{"formula": "tetragonal (P42/nmc) HfO2 with Ca on 9.38% of the cation sites and compensating vacancies on 4.69% of the O sites", "case": "stress-free, one quasi-random Hf29Ca3O61 cell", "xc": "GGA-PBEsol", "remark": "not checked against measurements; the tetragonal cell is distorted, and is tetragonal only on average; the cell is held, and may deform if free; nearer to cubic than to tetragonal", "one third of the trace of the optical dielectric tensor": 4.95}
{"formula": "monoclinic P21/c ZrO2 with 6.25% anion-site N doping and 3.12% of O sites vacant for charge compensation", "case": "Zr32O58N4 cell at its equilibrium lattice parameters", "xc": "r²SCAN", "remark": "not checked against measurements", "one third of the trace of the optical dielectric tensor": 5.00}
{"formula": "O-deficient, N-doped tetragonal HfO2 (P42/nmc) with 3.12% N on anion sites and 1.56% compensating vacancies on O sites", "case": "lattice-matched to the (111) plane of the polar phase at -2% biaxial strain, in its own lowest-energy orientation, Hf32O61N2 supercell", "xc": "LDA", "remark": "not checked against measurements; the tetragonal cell is distorted, and is tetragonal only on average", "one third of the trace of the optical dielectric tensor": 5.26}
{"formula": "monoclinic (P21/c) HfO2 with Nd on 18.8% of the cation sites and compensating vacancies on 4.69% of the O sites", "case": "stress-free, one quasi-random Hf26Nd6O61 cell", "xc": "r2SCAN+rVV10", "remark": "not checked against measurements", "one third of the trace of the optical dielectric tensor": 4.47}
{"formula": "boron-doped Hf0.5Zr0.5O2 in the polar Pca2_1 phase, B on 6.25% of cation sites with compensating V_O on 1.56% of O sites", "case": "zero external stress, random alloy modelled by one Hf15Zr15B2O63 SQS", "xc": "GGA-PBEsol", "remark": "not checked against measurements", "one third of the trace of the optical dielectric tensor": 5.14}
{"formula": "tetragonal (P42/nmc) ZrO2 with Si on 6.25% of the cation sites", "case": "clamped to the polar phase's (001) plane at 0% biaxial strain, in its own lowest orientation, one quasi-random Zr30Si2O64 cell", "xc": "r²SCAN", "remark": "not checked against measurements; the tetragonal cell is distorted, and is tetragonal only on average", "one third of the trace of the optical dielectric tensor": 4.89}
{"formula": "t-Hf0.5Zr0.5O2 (space group P42/nmc) with 6.25% Ge on cation sites and 1.56% uncompensated V_O per O site", "case": "zero external stress, random alloy modelled by one Hf15Zr15Ge2O63 SQS", "xc": "GGA-PBEsol", "remark": "not checked against measurements", "one third of the trace of the optical dielectric tensor": 5.39}
{"formula": "charge-compensated Ba-doped tetragonal HfO2 (P42/nmc) with Ba on 3.12% of cation sites and vacancies on 1.56% of O sites", "case": "lattice-matched to the polar phase's (001) plane under -1% biaxial strain, own minimum-energy orientation, cation disorder from a single Hf31BaO63 SQS", "xc": "r²SCAN", "remark": "not checked against measurements; the tetragonal cell is distorted, and is tetragonal only on average", "one third of the trace of the optical dielectric tensor": 4.71}
{"formula": "monoclinic (P21/c) ZrO2 with Sc on 6.25% of the cation sites and Ta on 6.25% of the cation sites", "case": "stress-free, one quasi-random Zr28Sc2Ta2O64 cell", "xc": "LDA", "remark": "not checked against measurements", "one third of the trace of the optical dielectric tensor": 5.34}
{"formula": "t-Hf0.25Zr0.75O2 (space group P42/nmc) with uncompensated vacancies on 3.12% of the O sublattice", "case": "zero external stress, random alloy modelled by one Zr24Hf8O62 SQS", "xc": "GGA-PBEsol", "remark": "not checked against measurements", "one third of the trace of the optical dielectric tensor": 6.03}
{"formula": "charge-compensated Y-doped tetragonal Hf0.5Zr0.5O2 (P42/nmc) with Y on 6.25% of cation sites and vacancies on 1.56% of O sites", "case": "lattice-matched to the polar phase's (111) plane under 0% biaxial strain, own minimum-energy orientation, cation disorder from a single Hf15Zr15Y2O63 SQS", "xc": "r2SCAN+rVV10", "remark": "not checked against measurements", "one third of the trace of the optical dielectric tensor": 4.87}
{"formula": "charge-compensated In-doped tetragonal HfO2 (P42/nmc) with In on 6.25% of cation sites and vacancies on 1.56% of O sites", "case": "lattice-matched to the polar phase's (111) plane under 0% biaxial strain, own minimum-energy orientation, cation disorder from a single Hf30In2O63 SQS", "xc": "LDA", "remark": "not checked against measurements; the tetragonal cell is distorted, and is tetragonal only on average", "one third of the trace of the optical dielectric tensor": 5.14}
{"formula": "charge-compensated Sc-doped tetragonal HfO2 (P42/nmc) with Sc on 6.25% of cation sites and vacancies on 1.56% of O sites", "case": "lattice-matched to the polar phase's (111) plane under +1% biaxial strain, own minimum-energy orientation, cation disorder from a single Hf30Sc2O63 SQS", "xc": "r2SCAN+rVV10", "remark": "not checked against measurements; the tetragonal cell is distorted, and is tetragonal only on average", "one third of the trace of the optical dielectric tensor": 4.69}
{"formula": "monoclinic (P21/c) Hf0.5Zr0.5O2 with Gd on 6.25% of the cation sites, Ce on 3.12% of the cation sites and compensating vacancies on 1.56% of the O sites", "case": "stress-free, one quasi-random Zr15Hf14Gd2CeO63 cell", "xc": "r²SCAN", "remark": "not checked against measurements", "one third of the trace of the optical dielectric tensor": 4.69}
{"formula": "C-doped m-Hf0.5Zr0.5O2 (P21/c), 6.25 cat% C", "case": "zero external stress, random alloy modelled by one Hf15Zr15C2O64 SQS", "xc": "GGA-PBEsol", "remark": "not checked against measurements", "one third of the trace of the optical dielectric tensor": 4.94}
{"formula": "ZrO2 in the tetragonal P42/nmc phase with 6.25% carbon substitution on the cation sublattice", "case": "zero external stress, random alloy modelled by one Zr30C2O64 SQS", "xc": "GGA-PBEsol", "remark": "not checked against measurements; the tetragonal cell is distorted, and is tetragonal only on average", "one third of the trace of the optical dielectric tensor": 5.34}
{"formula": "Al-Ta co-doped m-Hf0.5Zr0.5O2 (P21/c), 3.12 cat% Al and 3.12 cat% Ta", "case": "zero external stress, random alloy modelled by one Hf15Zr15AlTaO64 SQS", "xc": "HSE06", "remark": "not checked against measurements", "one third of the trace of the optical dielectric tensor": 4.39}
{"formula": "ZrO2 in the tetragonal P42/nmc phase with 12.5% titanium substitution on the cation sublattice", "case": "lattice-matched to the polar phase's (001) plane under +2% biaxial strain, own minimum-energy orientation, cation disorder from a single Zr28Ti4O64 SQS", "xc": "LDA", "remark": "not checked against measurements; the tetragonal cell is distorted, and is tetragonal only on average", "one third of the trace of the optical dielectric tensor": 5.61}
{"formula": "tetragonal (P42/nmc) Hf0.5Zr0.5O2 with Zn on 3.12% of the cation sites and compensating vacancies on 1.56% of the O sites", "case": "clamped to the polar phase's (111) plane at -2% biaxial strain, in its own lowest orientation, one quasi-random Zr16Hf15ZnO63 cell", "xc": "LDA", "remark": "not checked against measurements; the tetragonal cell is distorted, and is tetragonal only on average", "one third of the trace of the optical dielectric tensor": 5.28}
{"formula": "chromium-doped ZrO2 in the polar Pca2_1 phase, Cr on 18.8% of cation sites with compensating V_O on 4.69% of O sites", "case": "zero external stress, random alloy modelled by one Zr26Cr6O61 SQS", "xc": "r2SCAN+rVV10", "remark": "not checked against measurements; the polar phase is strongly distorted", "one third of the trace of the optical dielectric tensor": 5.14}
{"formula": "charge-compensated Ga-doped tetragonal Hf0.5Zr0.5O2 (P42/nmc) with Ga on 6.25% of cation sites and vacancies on 1.56% of O sites", "case": "zero external stress, random alloy modelled by one Hf15Zr15Ga2O63 SQS", "xc": "r²SCAN", "remark": "not checked against measurements; the tetragonal cell is distorted, and is tetragonal only on average", "one third of the trace of the optical dielectric tensor": 4.82}
{"formula": "tetragonal (P42/nmc) ZrO2 with Ce on 6.25% of the cation sites", "case": "clamped to the polar phase's (111) plane at +3% biaxial strain, in its own lowest orientation, one quasi-random Zr30Ce2O64 cell", "xc": "r2SCAN+rVV10", "remark": "not checked against measurements; the tetragonal cell is distorted, and is tetragonal only on average", "one third of the trace of the optical dielectric tensor": 5.16}
{"formula": "scandium and tungsten co-doped tetragonal-phase Hf0.5Zr0.5O2 (P42/nmc), at 6.25% and 3.12% of cation sites, respectively", "case": "zero external stress, random alloy modelled by one Zr15Hf14Sc2WO64 SQS", "xc": "r2SCAN+rVV10", "remark": "not checked against measurements", "one third of the trace of the optical dielectric tensor": 4.97}
{"formula": "polar orthorhombic (Pca21) ZrO2 with Se on 1.56% of the anion sites", "case": "Zr32O63Se cell at its equilibrium lattice parameters", "xc": "LDA", "remark": "not checked against measurements", "one third of the trace of the optical dielectric tensor": 5.68}
{"formula": "charge-compensated Y-doped tetragonal ZrO2 (P42/nmc) with Y on 6.25% of cation sites and vacancies on 1.56% of O sites", "case": "zero external stress, random alloy modelled by one Zr30Y2O63 SQS", "xc": "LDA", "one third of the trace of the optical dielectric tensor": 5.51}
{"formula": "charge-compensated Sr-doped tetragonal ZrO2 (P42/nmc) with Sr on 6.25% of cation sites and vacancies on 3.12% of O sites", "case": "lattice-matched to the polar phase's (001) plane under 0% biaxial strain, own minimum-energy orientation, cation disorder from a single Zr30Sr2O62 SQS", "xc": "r2SCAN+rVV10", "remark": "not checked against measurements; the tetragonal cell is distorted, and is tetragonal only on average", "one third of the trace of the optical dielectric tensor": 4.93}
{"formula": "monoclinic (P21/c) ZrO2 with Al on 3.12% and Y on 3.12% of cation sites and compensating vacancies on 1.56% of O sites", "case": "zero external stress, random alloy modelled by one Zr30AlYO63 SQS", "xc": "HSE06", "remark": "not checked against measurements", "one third of the trace of the optical dielectric tensor": 4.44}
{"formula": "yttrium and tantalum co-doped tetragonal-phase Hf0.5Zr0.5O2 (P42/nmc), at 6.25% and 6.25% of cation sites, respectively", "case": "lattice-matched to the polar phase's (001) plane under 0% biaxial strain, own minimum-energy orientation, cation disorder from a single Hf14Zr14Y2Ta2O64 SQS", "xc": "r²SCAN", "remark": "not checked against measurements; the tetragonal cell is distorted, and is tetragonal only on average", "one third of the trace of the optical dielectric tensor": 4.85}
{"formula": "charge-compensated Mn-doped tetragonal Hf0.5Zr0.5O2 (P42/nmc) with Mn on 6.25% of cation sites and vacancies on 3.12% of O sites", "case": "zero external stress, random alloy modelled by one Hf15Zr15Mn2O62 SQS", "xc": "GGA-PBEsol", "remark": "not checked against measurements", "one third of the trace of the optical dielectric tensor": 5.38}
{"formula": "monoclinic (P21/c) Hf0.5Zr0.5O2 with Te on 6.25% of the cation sites", "case": "stress-free, one quasi-random Hf15Zr15Te2O64 cell", "xc": "r²SCAN", "remark": "not checked against measurements", "one third of the trace of the optical dielectric tensor": 4.81}
{"formula": "O-deficient, Fe-doped monoclinic HfO2 (P21/c), 6.25% of cation sites holding Fe and 1.56% of O sites empty for charge neutrality", "case": "zero external stress, random alloy modelled by one Hf30Fe2O63 SQS", "xc": "HSE06", "remark": "not checked against measurements", "one third of the trace of the optical dielectric tensor": 4.30}
{"formula": "O-deficient, N-doped tetragonal ZrO2 (P42/nmc) with 3.12% N on anion sites and 1.56% compensating vacancies on O sites", "case": "lattice-matched to the (111) plane of the polar phase at 0% biaxial strain, in its own lowest-energy orientation, Zr32O61N2 supercell", "xc": "GGA-PBEsol", "remark": "not checked against measurements", "one third of the trace of the optical dielectric tensor": 5.69}